Calculated properties

1. Co(0001) precovered with one monolayer of H in threefold fcc hollows, bis(ethylcyclopentadienyl)ruthenium adsorbed, 0.84 nm² periodic slab model: r2SCAN+rVV10 (remark: not checked against measurements; crowded by its periodic images) molecular adsorption energy, E(surface + molecule) − E(surface) − E(molecule) -0.97 eV
2. dehydrated surface of amorphous SiO₂ bearing strained, exposed Si centers and 1.4 free OH groups per square nanometer, reaction O-H* + HfCl4 → O-HfCl3* + HCl, lateral cell area 1.45 nm², under 10 Pa of gas: transition-state theory on optB88-vdW//r2SCAN+rVV10 (remark: r2SCAN+rVV10 missed its lab check on sticking probabilities; a lower path may exist; one patch of a glass that a learned potential made; the slab has a lower form; with estimated vibrations) common logarithm of the net per-site reaction rate in s⁻¹ at 150 °C, competition from other reactions ignored 3.6, common logarithm of the net per-site reaction rate in s⁻¹ at 250 °C, competition from other reactions ignored 3.4, common logarithm of the net per-site reaction rate in s⁻¹ at 350 °C, competition from other reactions ignored 2.8, common logarithm of the net per-site reaction rate in s⁻¹ at 450 °C, competition from other reactions ignored 2.4
3. NH/TiN(111) (1 ML, adsorbed at the next-layer N sites), reaction N-H* + MoOCl4 → N-MoOCl3* + HCl, 0.93 nm² periodic slab model: optB88-vdW//r2SCAN+rVV10 (remark: r2SCAN+rVV10 missed its lab check on barriers; its electronic state is in doubt; the path was followed in a higher electronic state; the saddle may be that of another motion) energy of the transition state with respect to the separated reactants -0.42 eV
4. bare CoSi₂(111) with the surface stacking sequence Si/Co/Si, reaction [C4H9S]* + Hf(NMe2)4 → NMe2* + [C4H9S]Hf(NMe2)3 (Hf(NMe2)4 = tetrakis(dimethylamido)hafnium) at a full inhibitor layer of butanethiol (bound by BuSH → C4H9S* + H*; 3.6 per nm²), 1.10 nm² periodic slab model: r2SCAN+rVV10 (remark: not checked against measurements) reaction energy from the separated reactants to the separated products 0.64 eV
5. amorphous InGaZnO₄ with 6.9 OH/nm², (1-ethyl-1,4-cyclohexadiene)(ethylbenzene)ruthenium adsorbed, 1.16 nm² periodic slab model: r2SCAN+rVV10 (remark: crowded by its periodic images; one patch of a glass that a learned potential made; the slab has a lower form) adsorption-induced change in cell dipole moment, positive with the positive end outward 0.24 e Å, zero-point energy (ZPE) contribution to the adsorption energy 0.04 eV, molar entropy of adsorption (harmonic) at 250 °C and 1 bar -202 J/(mol K)
6. clean W(110), reaction MoO2(acac)2 → MoO(acac)2* + O* (MoO2(acac)2 = bis(acetylacetonato)dioxomolybdenum) at a full inhibitor layer of butanethiol (bound by BuSH → C4H9S* + ½ H2; 6.1 per nm²), 1.48 nm² periodic slab model: optB88-vdW//r2SCAN+rVV10 (remark: not checked against measurements; from a constrained structure, not a true saddle) energy of the transition state with respect to the separated reactants 5.02 eV, E_a from the adsorbed state 5.91 eV, change in transition-state energy due to the inhibitor (inhibited − uninhibited, most favorable site on each) 10.47 eV
7. θ-TaN(0001), with a full layer of NH in the places of the next N, reaction N-H* + SiMe3(NMe2) → N-SiMe3* + HNMe2 (SiMe3(NMe2) = (dimethylamino)trimethylsilane), 0.89 nm² cell: r2SCAN+rVV10 (remark: a structure isn't fully relaxed) atoms-in-molecules (AIM) charge of the reacting H atom at the transition state 0.43 e, atoms-in-molecules (AIM) charge of the reacting Si atom at the transition state 2.83 e
8. hydroxylated m-ZrO₂(-111) slab carrying 4.5 bridging OH per nm², reaction [C2H3O2]* + HfCl4 → Cl* + [C2H3O2]HfCl3* at a full inhibitor layer of acetic acid (bound by AcOH + OH* → C2H3O2* + H2O; 4.5 per nm²), less one molecule per cell,, lateral cell area 1.33 nm², under 10 Pa of gas: transition-state theory on HSE06-D3(BJ)//r2SCAN+rVV10 (remark: not checked against measurements; a higher saddle may lie on the way; an unconfirmed saddle; with estimated vibrations) Arrhenius activation energy of the reaction from the adsorbed state at 250 °C 0.26 eV, log10 of the surface reaction rate constant relative to the adsorbed state, k in s⁻¹, T = 250 °C 10.6, log10 of the site-normalized forward reaction rate in s⁻¹ at 250 °C, treating the reaction as irreversible 4.1